NiMn2O4 (P1)
functional: r2SCAN+U
magnetisation: 0.94 T
observed: NiMn2O4 (spinel, Fd-3m): saturation moment per atom = 0.25 μB